{"formula": "monoclinic Ba3SrAu2O4Br2", "sg": "Cm, No. 8", "xc": "DFT-r2SCAN", "mean distance from the Br site to its 18 nearest neighbours [Å]": 3.845}